Computed values

Compound & Case & Functional & Remark & Result \\
\hline
alpha-quartz SiO$_2$ & boron-for-silicon substitution, charge 0, spin 1/2, about C1 symmetry, nucleus: Si with 4 O at 1.61 to 1.62 Å, 3.54 Å from the atom with the most spin & r2SCAN on HSE06 geometries & - & spin density integrated over the atom's Voronoi cell 0.000 electrons \\
clean (111) surface of platinum & reaction BuSH → SBu* + H* (by S-H scission; BuSH = butanethiol), supercell area of 1.07 nm² & optB88-vdW//r2SCAN+rVV10 & not checked against measurements; its electronic state is in doubt & ΔE, separated reactants → adsorbed products -2.22 eV \\
H-covered Si(110) & reaction GaCl3(g) + H* → GaCl2* + HCl(g) (exchange with a surface group; the two bonds swap partners) at a surface Si atom, surface supercell of 1.25 nm² & r2SCAN+rVV10 & not checked against measurements; other bonds change too & energy change on going from the separated reactants to the separated products 0.28 eV; reaction energy ΔE, separated reactants → adsorbed products (before desorption) 0.01 eV; energy required to desorb the gaseous product 0.27 eV \\
an isolated pair of neutral Pd and Xe atoms & lowest electronic state found, relative to the separate atoms & scalar-relativistic PBE0 & not checked against measurements & pair potential V(r) at r = 0.8 Å 692.9 eV; pair potential V(r) at r = 0.9 Å 442.5 eV; pair potential V(r) at r = 1 Å 281.0 eV; pair potential V(r) at r = 1.1 Å 177.9 eV; pair potential V(r) at r = 1.2 Å 113.1 eV; pair potential V(r) at r = 1.3 Å 72.34 eV \\